Compound & Symmetry & Case & Theory & Remark & Result \\
\hline
amorphous HfO$_2$ with 6.7 OH per 100 Å² of surface & - & reaction O-H* + Hf(MeCp)2Me(OMe) → O-Hf(MeCp)2(OMe)* + CH4 (Hf(MeCp)2Me(OMe) = methoxo(methyl)bis(methylcyclopentadienyl)hafnium) at a full inhibitor layer of butanethiol (bound by BuSH + OH* → C4H9S* + H2O; 3.3 per nm²), surface cell area 1.19 nm² & rev-vdW-DF2//r2SCAN+rVV10 & not checked against measurements; a surface atom is drawn up, over an unknown barrier; an unconfirmed saddle; one patch of a glass that a learned potential made & transition-state energy relative to the separated reactants 1.81 eV; barrier height measured from the adsorbed state 2.73 eV; transition-state destabilization by the inhibitor (positive if raised), inhibited minus uninhibited surface at their respective best sites 2.21 eV \\
TiF$_4$* + AlH$_2$* ⟶ AlH$_2$F* + TiF$_3$* step at the Al-terminated γ-TiAl (110) slab & - & - & harmonic transition-state theory on rev-vdW-DF2 & this method missed its lab check on barriers & log10(k$_f$/s⁻¹) at 200 °C, per site at unit coverages 6.1; log10(k$_f$/s⁻¹) at 300 °C, per site at unit coverages 7.3; log10(k$_f$/s⁻¹) at 400 °C, per site at unit coverages 8.2 \\
clean (110) surface of tungsten & - & reaction [C5H13O2Si]* + Mo(CO)6 → [C5H13O2Si]Mo(CO)5* + CO at a full inhibitor layer of trimethoxy(propyl)silane (bound by Si(nPr)(OMe)3 → SiC5H13O2* + CH2O* + ½ H2; 2.0 per nm²), surface cell area 1.48 nm² & optB88-vdW//r2SCAN+rVV10 & not checked against measurements; the separated products may be too high & ΔE, separated reactants → separated products 1.08 eV \\
In-Zn-O in the amorphous phase (In:Zn at. ratio 1:1) & - & In atom (neighbours O at 2.08, 2.12, 2.23 and 2.41 Å; nearest metal Zn at 2.94 Å; 1.69 Å from the defect) with the most spin in its sphere at an O vacancy (charge +1; the missing O was bonded to 1 In and 3 Zn; nearest metals In at 1.7 Å, Zn at 2.2 Å, Zn at 2.4 Å, Zn at 2.9 Å and Zn at 3.3 Å) & LAK on r2SCAN geometries & a learned potential made the glass; it may ionize in a larger cell; this form is never the stable one in HSE06 & s-projected atomic spin population (PAW sphere) 0.124 electrons; p spin population ρ$_p$ inside the atom's PAW sphere 0.082 electrons; d component of the site-projected spin magnetisation (PAW sphere) -0.001 electrons \\
silicon-I & - & H–N defect pair (H$_\text{i}$–N$_\text{Si}$), lowest-energy structure taken separately for each charge & DD-r2SCAN & - & lowest principal value of the force dipole tensor at defect charge q = 0 (positive when it dilates the crystal) -16.5 eV; intermediate eigenvalue of the elastic dipole tensor in charge state 0 (positive for lattice expansion) -16.5 eV; maximum eigenvalue of the elastic dipole tensor P$_{ij}$ for q = 0 (positive = expansive) 7.8 eV \\
interstitial H near the Si$_4$O$_5$N$_2$/Si(001) interface & - & 5.5 Å into the Si from interface 1, bonded to 2 Si at charge +1, bonded to 1 Si at charge -1 & HISS & one site in one model; a metastable level in HSE06; the same calculation in HSE06 missed its lab check & ε(+1/0) − E$_{VBM}$, Si 1.15 eV \\
Cp ligand loss from Al(N(CH$_3$)$_2$)2(Cp)* to give Al(N(CH$_3$)$_2$)2* and adsorbed Cp on the Al/Ir-terminated (110) surface of IrAl & - & - & rev-vdW-DF2 & this method missed its lab check; the barrier may be too low, as DFT didn't follow the whole path & E$_a$ from the adsorbed reactant 0.51 eV; E$_{TS}$ − E(gas-phase reactant) -3.11 eV \\
Heusler ScCu$_2$In & - & - & r2SCAN with spin–orbit coupling & not checked against measurements & dimensionless electron–phonon coupling λ$_{el}$-ph 0.293; transport lambda from the Eliashberg transport spectral function, 2∫α²_trF(ω)/ω dω 0.326; logarithmic average phonon frequency ω$_{log}$ 13.5 meV \\
HF adsorbed at the bare (010) face of α-MoO$_3$ & - & intact molecule, surface coverage 0.77 nm^-2 & HSE06-D3//r2SCAN+rVV10 & not checked against measurements & adsorption energy, defined as E(adsorbate/surface) − E(surface) − E(free adsorbate) -0.17 eV \\
niobium trialuminide & I4/mmm & vacant Al site (VAl), D0_22 structure & r2SCAN & not checked against measurements & activation volume of migration in the basal plane 1.4 Å3; harmonic TST attempt frequency (Vineyard) for basal-plane hops 16 THz; unstable-mode frequency (magnitude) at the saddle point for a jump in the ab plane 3.6 THz \\
transition state for the gas-phase abstraction reaction SiHCl$_3$ + SiH$_3$ → SiHCl$_2$ + SiH$_3$Cl & - & doublet pathway & ωB97X-D3(BJ) & - & absolute value of the imaginary frequency 162 cm^-1; length of the additional Si–Si bond between the two reactants 2.53 Å; Mayer bond order for the extra Si-Si bond linking the two reactants 0.55; Σq_Hirshfeld (atoms of reactant 1) -0.07 e; net unpaired spin population on the atoms from the first reactant 0.67 \\
H$_2$/Ir(111) with 1.9 acac nm⁻² preadsorbed & - & 1.61 nm² cell, acac: acetylacetonate & optB88-vdW//rev-vdW-DF2 & the same calculation in rev-vdW-DF2 missed its lab check on clean surfaces; an adsorbed state may be short-lived; the clean surface's cell may differ in width & shift in adsorption energy vs. the clean surface (positive if weaker) -0.07 eV \\
gallium arsenide & F-43m & Ga-site As in the core of the 30° Ga-core Shockley partial, Burgers vector 1/6⟨112⟩, line along ⟨110⟩, glide plane (111), core structure: glide set, with its core atoms paired along the line, one defect per 16.0 Å of line & HSE06 on r2SCAN geometries & not checked against measurements; includes the potential of a charged line, which depends on the cell & (+2/+1) transition level above the bulk valence band maximum for the defect at the dislocation core 0.90 eV; (+1/0) transition level above the bulk valence band maximum for the defect at the dislocation core 1.05 eV \\
Ce-doped antipolar orthorhombic Pbca Hf$_{0.5}$Zr$_{0.5}$O$_2$ with 6.25% of the cation sites occupied by Ce & - & ε$_{xx}$ = ε$_{yy}$ = 0% referred to the polar phase's (001) plane, this phase's own lowest-energy orientation, one SQS realization, Hf$_{15}$Zr$_{15}$Ce$_2$O$_{64}$ & PBEsol & not checked against measurements & relative energy with respect to the ferroelectric Pca2_1 film -8.6 meV per formula unit \\
gas-phase dissociative electron attachment e⁻ + Hf(NMe2)2(OiPr) → Hf(NMe2)(OiPr)⁻ + NMe2 & - & - & r2SCAN-D4//ωB97X-D3(BJ) & not checked against measurements & minimum energy thermochemically required for the reaction at 0 K 3.59 eV \\
complexation reaction [Ge(C$_2$H$_3$O$_2$)(OH)$_3$(H$_2$O)] + C$_2$H$_4$O$_2$ ⇌ [Ge(C$_2$H$_3$O$_2$)(C$_2$H$_4$O$_2$)(OH)$_3$] + H$_2$O in aqueous medium & - & ligand, in any protonation state: acetate & ωB97M-V/SMD//B3LYP-D4 with 12 explicit outer waters plus a DLPNO-CCSD(T) correction found without them & not checked against measurements, and ωB97M-V/SMD's mean absolute error on binding constants is 1.8 log units & decimal logarithm of the equilibrium constant K at 25 °C -1.8 \\
clean (0001) surface of ruthenium & - & chlorotrimethylsilane adsorbed, surface cell area 1.01 nm² & r2SCAN+rVV10 & - & nearest-neighbor distance from the molecule's Cl to surface Ru 2.54 Å; adsorbate net charge from Bader analysis 0.01 e \\
amorphous In-Ga-Zn oxide (In:Ga:Zn = 4:2:3) & - & O atom (bonded to 3 In and 1 Zn; 3.96 Å from the defect) at an O vacancy (charge +2; the missing O was bonded to 2 In, 1 Ga and 1 Zn; nearest metals Zn at 2.0 Å, In at 2.2 Å, Ga at 2.3 Å, In at 2.6 Å and Zn at 3.1 Å) & r2SCAN & such values missed their lab check; a learned potential made the glass & electric quadrupole coupling constant C_Q of the O-17 nucleus -3.74 MHz; EFG asymmetry parameter η 0.20 \\
amorphous InGaZnO4 (cooled at 3 K/ps) & - & H atom (neighbours Zn at 1.65 Å (which has 3 O), Zn at 1.75 Å (5 O); nearest O at 2.69 and 2.70 Å) at an O vacancy holding two H (charge 0; as two H on metals; the missing O was bonded to 1 In, 1 Ga and 1 Zn; nearest metals Zn at 2.1 Å, In at 2.1 Å, Zn at 2.7 Å, Ga at 3.0 Å and Ga at 3.1 Å) & HSE06 on r2SCAN geometries & such values missed their lab check, which had only other elements; a learned potential made the glass & ²H QCC (C_Q) -0.042 MHz; EFG asymmetry parameter η 0.76 \\
reaction CHF$_2$CF$_2$CHF$_2$⁺(g) → CHF$_2$CF$_2$(g) + CHF$_2$⁺(g) & - & parent molecule: 1,1,2,2,3,3-hexafluoropropane & ωB97M-V//ωB97X-D3(BJ) & not checked against measurements & dissociation energy (T = 0 K) 1.14 eV \\
gas-phase ion-pair formation e⁻ + tBuSH → CH3C(CH2)(CH3)SH⁺ (rearranged) + H⁻ + e⁻ & - & parent molecule: tert-butanethiol & ωB97M-V//ωB97X-D3(BJ) & not checked against measurements & minimum energy thermochemically required for the reaction at 0 K 9.64 eV \\
the gas-phase dissociative ionization e⁻ + GaH(NEtMe) → GaH⁺ + NEtMe + 2 e⁻ & - & - & PBE0-D3(BJ)//ωB97X-D3(BJ) & not checked against measurements & minimum energy thermochemically required for the reaction at 0 K 9.96 eV \\
gaseous Rh(N2) & - & name: (dinitrogen)rhodium & ωB97M-V//ωB97X-D3(BJ) & - & weight of Rh-centered 4d orbitals in the vertical-ionization hole orbital 71 %; weight of Rh-centered 5s orbitals in the vertical-ionization hole orbital 23 %; rms radius of the hole orbital for vertical ionization 1.3 Å \\
amorphous In-Zn oxide (In:Zn = 5:1) & - & O atom (bonded to 4 In; to 3 In without the defect; 3.77 Å from the defect) at interstitial H (charge -1; as a hydroxyl; nearest metals In at 2.5 Å, In at 2.6 Å, In at 2.6 Å, In at 2.7 Å and In at 3.0 Å) & r2SCAN & such values missed their lab check; a learned potential made the glass; it may ionize in a larger cell; metals trap two of the electrons, and in HSE06 such forms are almost never as stable as charge +1; includes a lasting rearrangement of the glass & electric quadrupole coupling constant C_Q of the O-17 nucleus 1.25 MHz; EFG asymmetry parameter η 0.81 \\
an adlayer of atomic Si on Ni(111) & - & 0.85 nm² cell & rev-vdW-DF2 & at best metastable in rev-vdW-DF2 & φ (coverage 15.3 nm⁻²) 4.86 eV; Δq$_{Bader}$ per adsorbate (mean, negative for electron gain) at 15.3 nm⁻² 0.20 e; φ (coverage 16.5 nm⁻²) 4.75 eV; Δq$_{Bader}$ per adsorbate (mean, negative for electron gain) at 16.5 nm⁻² 0.20 e \\
clean Si(001)-2×1 whose outermost atomic layer is Ge & - & reaction Sb (second layer) + Ge (top layer) → Sb (top layer) + Ge (second layer) (direct exchange between the top two layers; the two bonded atoms swap places directly, with no adatom or vacancy to help), 2.36 nm² supercell & RPBE//r2SCAN+rVV10 & not checked against measurements & reaction energy (negative = exothermic) -0.52 eV; best-site reaction energy to the product, among the sites sampled -0.70 eV \\
gaseous IrF6 & - & name: iridium hexafluoride & PBE0-D3(BJ)//ωB97X-D3(BJ) & not checked against measurements & ionization energy without geometry relaxation 13.34 eV; AIE 13.18 eV \\
Si_Hf in a stack of (010)-oriented m-HfO$_2$ between (110)-oriented W electrodes & - & at interface 1, 2.8 Å from the electrode's outer plane, bonded to 5 O, 9.4×10¹³ per cm² & PBEsol & one site in one model; includes another atom's leaving its site; only its sign was checked against measurements & change in n-type Schottky barrier height, ΔSBH_n (positive with rising EWF) -0.03 eV \\
interstitial O in amorphous In-Ga-Zn oxide (In:Ga:Zn = 1:3:2) & - & at a site where it rests at charge 0 as a peroxide ion, with O bonded to Zn at 2.06 Å, In at 2.16 Å, Zn at 2.17 Å, and O bonded to Zn at 1.94 Å, Zn at 1.99 Å & HSE06 & a learned potential made the glass; not checked against measurements, and a related check on crystals missed; a single hole may be bound too weakly; one site in one model & trap depth E$_c$ − E$_t$ (0/−1) 1.09 eV; trap depth E$_c$ − E$_t$ (−1/−2) 1.47 eV; trap level E$_t$ − E$_v$ (0/−1) 1.68 eV; trap level E$_t$ − E$_v$ (−1/−2) 1.30 eV \\
hydroxylated anatase TiO2(001), with 4.7 terminal OH per nm² & - & C atom (in C6H15O3Ti; bonded to H, O and 2 C; one of 2 alike) of the adsorbed product of the step O-Ti(OiPr)3* + H2O → O-Ti(OH)(OiPr)2* + iPrOH (earlier: Ti(OiPr)4 binds at O-H and loses OiPr as iPrOH), coverage 0.78 per nm² & PBEsol ΔSCF on r2SCAN+rVV10 geometries & not checked against measurements; the real surface's full reconstruction is left out; the product may have lower forms & core-level C 1s binding-energy shift (relative to C bonded to H, O and 2 C in gaseous Ti(OiPr)4) -0.42 eV \\
beta-silicon nitride & P6$_3$/m & Si-site Pd (PdSi), spin-polarized, total moment 1 μB at charge state -3 and 0 μB at charge state -4 & HSE06 & an unsure charge correction; such barriers missed their lab check, and real ones can be far lower & classical activation energy for electron capture at charge -3, from the CC diagram 0.00 eV; Marcus barrier for electron capture in charge state -3 0.00 eV \\
SiI$_3$CH$_3$ surface species on a Mo$_3$Si(110) slab with silicon termination & - & - & optB88-vdW//rev-vdW-DF2 & the same calculation in rev-vdW-DF2 missed its lab check on binding energies & Gibbs free energy change on adsorption (harmonic) at 200 °C and 10 Pa -0.81 eV; Gibbs free energy change on adsorption (harmonic) at 300 °C and 10 Pa -0.54 eV; Gibbs free energy change on adsorption (harmonic) at 400 °C and 10 Pa -0.27 eV \\